Computed values

Formula	Space group	Theory	Remark	ΔH_mix relative to ScPO₄ (I41/amd) and ScAsO₄ (I41/amd) [meV per atom]
tetragonal Sc₂AsPO₈	#119	PW91	doubtful: it includes the strain energy of another functional's geometry	4.424